## Ca$_2$MgTeO$_6$ (C2/m)
r2SCAN results
electron effective mass: 0.54 m0

## KRb3Pd2H4 (Amm2)
LDA results
electron effective mass: 0.31 m0

## CsNaMg$_2$As$_2$ (P4mm)
OFR2 results
electron effective mass: 0.16 m0

## KLi$_2$Bi (Pmmn)
r2SCAN results
electron effective mass: 0.17 m0

## In$_2$GeCl$_2$Br$_2$ (Immm)
rVV10 results
electron effective mass: 0.48 m0

## Cs$_2$AgAuTiS$_4$ (C222)
TASK results
electron effective mass: 0.86 m0

## ZnCdAl$_2$I$_8$ (P1)
rVV10 results
electron effective mass: 0.50 m0

## KRhSe$_2$ (R3m)
PBEsol results
electron effective mass: 0.31 m0

## LiAg$_3$TiS$_4$ (P$\bar{4}$3m)
PBEsol results
electron effective mass: 1.69 m0

## CsGeSbCl$_6$ (P312)
r2SCAN results
electron effective mass: 0.88 m0

## Ca$_6$Te$_2$Se$_3$ (C2/m)
MS0 results
remark: doubtful
electron effective mass: 0.68 m0

## CaMgSi (F$\bar{4}$3m)
PBEsol+D3(BJ)+SOC results
electron effective mass: 0.34 m0

## SrZrF$_6$ (Fm$\bar{3}$m)
PBEsol results
remark: doubtful
electron effective mass: 3.11 m0

## Na$_4$CsI$_5$ (Immm)
PBEsol results
electron effective mass: 0.29 m0

## Na$_5$LiCl$_3$Br$_3$ (P1)
PBEsol results
electron effective mass: 0.44 m0

## Pb$_2$HfSnO$_6$ (Imm2)
TASK results
electron effective mass: 0.44 m0

## Bi$_2$Se$_2$IBr (Pm)
TASK results
electron effective mass: 0.35 m0

## Ti$_2$Si$_5$C$_7$ (R3m)
GFN1-xTB (tight binding) results
electron effective mass: 1.41 m0

## K$_2$Li$_2$HfTe$_4$ (C222)
PBEsol results
remark: doubtful
electron effective mass: 0.96 m0

## Sr$_2$Ca$_4$P$_3$At$_3$ (C2/m)
TASK results
remark: doubtful
electron effective mass: 0.51 m0

## AsBrCd2 (#122)
HISS results
electron effective mass: 0.14 m0

## PbBiF5 (C2/c)
r2SCAN results
electron effective mass: 0.57 m0

## Al$_5$PSb$_4$ (I$\bar{4}$)
r2SCAN results
remark: doubtful
electron effective mass: 0.34 m0

## Rb2AuAs (Cmcm)
AK13 results
electron effective mass: 0.52 m0

## YInOSe$_2$ (P4/nmm)
r2SCAN+D3(BJ)-ATM results
remark: doubtful
electron effective mass: 2.19 m0

## In$_2$Al$_3$P$_4$As (Imm2)
LDA results
remark: doubtful
electron effective mass: 0.34 m0

## Mg$_2$SnGeAs$_4$ (I$\bar{4}$)
PBEsol results
electron effective mass: 0.06 m0

## MgWSe$_4$ (C2/c)
TASK results
remark: doubtful
electron effective mass: 0.60 m0

## CsMgSb (P4/nmm)
LDA results
electron effective mass: 0.25 m0

## Rb$_2$SnZn$_2$Te$_4$ (C2/m)
HISS results
remark: doubtful
electron effective mass: 0.30 m0

## LiBa$_2$AgP$_2$ (P$\bar{6}$m2)
r2SCAN results
electron effective mass: 0.48 m0

## Sr$_3$PbTe$_4$ (Pmmm)
GAM results
electron effective mass: 0.18 m0